Formula  Space group  System  Functional  Remark  Result
Ti₃MoC₄ (titanium molybdenum carbide)  No. 12  -  GGA-PBEsol  -  cell volume per atom 9.9 Å³/atom
Hf₃S₅Te  No. 156  As atom occupying a S lattice site (As_S) (site 3 of 5), 1 in 20  HSE06+D3(BJ)  -  ΔE_sub 2.88 eV
MnCoPtGa  F-43m  (110) surface, 8.4 Å film  r²SCAN  -  computed energy band gap 0.00 eV
Sr₃Mg₃Sn₂O (strontium magnesium tin oxide)  No. 1  -  SevenNet-l3i5 (machine-learned potential)  -  cell volume per atom 27.1 Å³/atom
AgBrCl  No. 8  two-dimensional crystal, 2 layers  rVV10  doubtful  E_vac − E_F 6.46 eV
Sr₂PbC₃O₉  No. 5  -  r²SCAN  doubtful  electron effective mass m* 1.38 mₑ
Pb₅S₃Se₂  No. 12  (100) face, 12.2 Å film  EV93  -  computed energy band gap 1.27 eV
RaMnSbF  No. 129  -  GGA-PBEsol  not the ground state  a-axis length 4.498 Å; length of lattice vector c 9.678 Å; theoretical density 7.153 g/cm³; ⟨d_NN⟩ 2.688 Å; shortest interatomic contact 2.666 Å